r2SCAN predicts that Ca2Bi2O2S3 (space group C2/m) has a minimum bismuth–oxygen bond distance d_min of 2.12 angstrom, a minimum calcium–oxygen bond distance d_min of 2.28 angstrom and a minimum bismuth–sulfur bond distance d_min of 2.74 angstrom.
r2SCAN predicts that BaCuO2(O2) (space group P-1, No. 2) has a nearest-neighbour spacing d(O–O) of 1.30 angstrom, a minimum copper–oxygen bond distance d_min of 1.77 angstrom and a minimum barium–oxygen bond distance d_min of 2.58 angstrom.